DFT results

formula, space group, functional, mass density [g/cm^3], energy relative to the most stable decomposition products [meV atom⁻¹], E_coh [eV/atom], electronic DOS g(E_F) [per eV per atom]
Ni2Sb2Se5, P3m1, r2SCAN+rVV10, 6.35, 59, 3.49, 0.05